Simulation summary

Carbon substituting for nitrogen next to oxygen substituting for nitrogen in wurtzite AlN (No. 186) (ground-state configuration in each charge state) was studied in r2SCAN (remark: the pair may not be bound; not checked against measurements), where its Ω_rel for q = +2 with E_F at the valence-band maximum equals 4.3 Å3, its defect relaxation volume in charge state +2 at E_F = E_CBM equals 17.8 Å3, its sensitivity of the defect formation energy to biaxial tensile strain in the (001) plane, charge state +2, electron chemical potential at the VBM equals 71 meV/%, its strain sensitivity of the defect formation energy under [100] uniaxial tensile stress, signed minimum over orientations (q = +2, Fermi level at VBM) equals 0 meV/% and its max. dE_f/dε over orientations (uniaxial stress ∥ [100], tensile ε > 0, q = +2, E_F = E_VBM) equals 62 meV/%.
Within DD-r2SCAN, Rh on Ga's site in wurtzite GaN (P63mc) (in its lowest form at each charge) (remark: not checked against measurements) is found to have an Ω_rel for q = +1 with E_F at the valence-band maximum of 3.2 Å3, a defect relaxation volume in charge state +1 at E_F = E_CBM of 9.3 Å3, a sensitivity of the defect formation energy to biaxial tensile strain in the (001) plane, charge state +1, electron chemical potential at the VBM of -143 meV/%, a strain sensitivity of the defect formation energy under [100] uniaxial tensile stress, signed minimum over orientations (q = +1, Fermi level at VBM) of -93 meV/% and a max. dE_f/dε over orientations (uniaxial stress ∥ [100], tensile ε > 0, q = +1, E_F = E_VBM) of -26 meV/%.
Gallium substituting for tantalum in rock-salt TaC (No. 225) was studied in PBEsol (remark: not checked against measurements), where its relaxation volume ΔV_rel equals -0.7 Å3, its biaxial strain coefficient of the formation energy, (001) plane, tensile strain positive equals 23 meV/% and its strain derivative of the defect formation energy under uniaxial tension along [100] equals 10 meV/%.
Within r2SCAN, Ir on Cu's site in Cu (Fm-3m) is found to have a ΔV_rel, 216-site supercell of 3.9 Å3, a separation between the defect atom and its nearest Cu neighbour of 2.56 angstrom and a Q_Bader(Ir), defect atom of -0.68 e.
Carbon substituting for oxygen next to magnesium substituting for hafnium in monoclinic HfO₂ (ground-state configuration in each charge state) was studied in r2SCAN (remark: not checked against measurements), where its V_rel (q = 0) equals 2.7 Å3.
Within DD-r2SCAN, a manganese interstitial in diamond cubic Si (ground-state configuration in each charge state) is found to have an Ω_rel for q = +1 with E_F at the valence-band maximum of 6.5 Å3, a defect relaxation volume in charge state +1 at E_F = E_CBM of 3.7 Å3, a sensitivity of the defect formation energy to biaxial tensile strain in the (001) plane, charge state +1, electron chemical potential at the VBM of -51 meV/%, a strain sensitivity of the defect formation energy under [110] uniaxial tensile stress, signed minimum over orientations (q = +1, Fermi level at VBM) of -27 meV/% and a max. dE_f/dε over orientations (uniaxial stress ∥ [110], tensile ε > 0, q = +1, E_F = E_VBM) of -21 meV/%.
Within r2SCAN, a silicon-site vacancy in CaSi₂ (No. 166) (Si 6c site with nearest-neighbor Si at 2.43 Å) is found to have a ΔV_rel, 192-site supercell of 3.7 Å3 and a distance from the vacancy to the nearest Si atom of 2.48 angstrom.
Yttrium substituting for molybdenum in C11b MoSi₂ was studied in RPBE (remark: not checked against measurements), where its relaxation volume ΔV_rel equals 14.7 Å3, its biaxial strain coefficient of the formation energy, (001) plane, tensile strain positive equals -232 meV/% and its strain derivative of the defect formation energy under uniaxial tension along [100] equals -87 meV/%.
Substitutional platinum in Nb (No. 229) was studied in PBEsol (remark: this method missed its lab check), where its relaxation volume ΔV_rel equals -4.1 Å3.
Within r2SCAN (VASP), substitutional Ni on the Sc sublattice at an anti-phase boundary on (111) in ScAl₃ (No. 221) (fault vector 1/2[11̄0]) is found to have a V_rel (far from the fault) of -5.5 Å3.
Within DD-r2SCAN, a fluorine interstitial next to a fluorine interstitial in ZnGaInO₄ (No. 10) (chemically ordered cations, lowest-energy relaxed structure in each charge state) (remark: not checked against measurements) is found to have an Ω_rel for q = -2 with E_F at the valence-band maximum of 12.8 Å3, a defect relaxation volume in charge state -2 at E_F = E_CBM of 5.4 Å3, a sensitivity of the defect formation energy to biaxial tensile strain in the (001) plane, charge state -2, electron chemical potential at the VBM of -469 meV/% and a strain sensitivity of the charged-state formation energy at the VBM, q = -2, uniaxial tensile stress along [100], signed per unit tensile strain of -95 meV/%.
A cobalt interstitial in anatase TiO₂ (No. 141) (in the energetically most favorable arrangement on its migration route) was studied in PBEsol (remark: a rival form or path lies close; not checked against measurements), where its Ω_rel for q = +3 with E_F at the valence-band maximum equals 10.2 Å3 and its defect relaxation volume in charge state +3 at E_F = E_CBM equals 6.6 Å3.